Computed values

- Sc4Te4Se [C2/m, no. 12]: Eliashberg theory (on r²SCAN's linear response, with PBEsol's spin-orbit correction) γ (r2SCAN, with SOC correction if any) 14.14 mJ/(mol K²), anisotropic Migdal–Eliashberg critical temperature Tc (r²SCAN, SOC-corrected where applicable) 0.3 K, λep 0.38, isotropic Eliashberg Tc 0.2 K, clean-limit London penetration depth (r2SCAN, with any spin-orbit correction) 84 nm, intrinsic coherence length ξ0 (r²SCAN, SOC-corrected where applicable) 2164 nm